Calculations on the (10-1) face of C6H14N4 (space group No. 15) with r2SCAN+rVV10 yield a specific surface energy of 0.17 J/m².

With DFT (r2SCAN), we obtain for Mo2BC (molybdenum borocarbide) (space group No. 63) a net spin moment of 0.00 μB/atom.

Calculations on CaCuO2 (space group No. 65) with r2SCAN+U yield a G of 40 GPa and an E of 109 GPa.

Calculations on Ho2Co2GeC (space group No. 71) with DFT (r2SCAN) yield an E_form of -0.50 eV per atom.

Calculations on SeF6 (selenium hexafluoride) (space group No. 148) with the RPA on formation and cohesion (on r2SCAN's orbitals) yield a cohesive energy in the random-phase approximation of 2.62 eV per atom and a formation energy E_f at the RPA level of -1.66 eV per atom.

Calculations on Co3SnB (space group Pm-3m) with DFT (r2SCAN) yield a mass per unit volume of 8.87 g/cm^3, a formation energy ΔEcp relative to the most competing phases of 136 meV atom⁻¹, a cohesive energy (E_coh) of 4.71 eV per atom and a DOS at EF of 0.39 per eV per atom.

Calculations on the (011) face of NdMg2RuO6 (space group No. 7) with DFT (r2SCAN) (remark: may be polar) yield a specific surface energy of 1.50 J/m².

With r2SCAN with spin-orbit coupling, self-consistent, we obtain for Ru2MnAl (space group No. 225) a MCA constant K from self-consistent r2SCAN calculations of -0.50 MJ/m³ and an E_MCA per magnetic atom (self-consistent r2SCAN+SOC) of -0.163 meV.